| Compound | Symmetry | Case | Functional | Remark | Result |
|---|---|---|---|---|---|
| SrMg2AuGa | I4mm | - | r2SCAN meta-GGA | - | D(E) averaged from about 0.2 eV below to about 0.2 eV above EF 0.611 states/eV per atom; free-carrier plasma energy averaged over all directions 5.487 eV; in-plane Drude plasma frequency 5.254 eV; c-axis Drude plasma frequency 5.925 eV; bulk resistivity × MFP, directional mean 11.76 10⁻¹⁶ Ω m²; resistivity–mean free path product in the basal plane 11.41 10⁻¹⁶ Ω m² |
| trigonal InScAl₆N₈ | P3m1 | - | r2SCAN meta-GGA | - | ρ 3.917 g/cm3; ⟨dNN⟩ 1.920 Å; unit-cell parameter a 3.199 Å; c-axis lattice parameter 20.74 Å; average distance from the Sc site to its 4 nearest neighbors 2.045 Å |
| α-O | C2/m | at 4.5 GPa | HSE06+D3(BJ) | - | cell volume per atom 13.0 Å³ per atom |
| orthorhombic CsK₂LiCl₄ | Cmmm | - | rev-vdW-DF2 | - | cell volume per atom 29.4 Å³ per atom |
| Ba2Zn4Al2SiGe | Amm2 | -2.25% uniaxial strain along [001] | vdW-DF3-opt2 | - | cell volume per atom 21.3 Å³ per atom |
| hexagonal Ni₃Sn | - | -1.2% axial strain in the [11̄00] direction | vdW-DF-cx | - | D(E) averaged from about 0.2 eV below to about 0.2 eV above EF 0.577 states/eV per atom |
| monoclinic Cd₂MgHg₂ZnS₆ | Cm | (001) plane strained biaxially by -1% | DD-RSH-CAM | - | calculated energy band gap 2.31 eV |
| rhombohedral Hf₂TaC₂ | R3̄m | - | HSE06 hybrid DFT | - | calculated energy band gap 0.00 eV |
| trigonal BaZn₂MgSi₂O₈ | P3̄ | - | r2SCAN meta-GGA | without LO-TO splitting | highest phonon wavenumber at q = 0 (without LO–TO splitting) 963 1/cm |
| rhombohedral Zn₇S₃SeTe₃ | R3m | - | HSE06 hybrid DFT | - | effective mass of electrons 0.16 m₀ |
| monoclinic Cu₂HgSiSSe₃ | Cm | - | GGA-PBEsol | - | cell volume per atom 21.2 Å³ per atom |
| BaRh3B2 | P6/mmm | -1% biaxial strain in the (0001) plane | r2SCAN meta-GGA | - | D(E) averaged from about 0.2 eV below to about 0.2 eV above EF 0.312 states/eV per atom; elastic strain energy 3.586 meV atom⁻¹; mean in-plane stress (negative in compression) -4.091 GPa |
| monoclinic Na₂BiInS₄ | P2/m | in the Na₂BiInSe₄ lattice | GGA-PBEsol | without LO-TO splitting | highest phonon wavenumber at q = 0 (without LO–TO splitting) 243 1/cm |
| C15 ZrCo₂ | - | -0.8% axial strain in the [001] direction | r2SCAN meta-GGA | - | ρ0λ along c 8.467 10⁻¹⁶ Ω m²; elastic strain energy 0.566 meV atom⁻¹; axial stress under uniaxial loading (tensile positive) -1.722 GPa |
| rhombohedral Al₅PAsSb₃ | R3m | - | SevenNet-0 (machine-learned potential) | - | lowest optical phonon frequency at Γ (imaginary shown as negative) 36.71 1/cm |
| Mg2HgO3 | P-6m2 | - | GGA-PBEsol | - | E_form -1.76 eV per atom |